Computed values

According to rev-vdW-DF2, ordered W0.25Mo0.75O3 (Pm) ([010], [100] shear strain component = +0.75%) has a conduction-band effective mass of 0.89 m_0.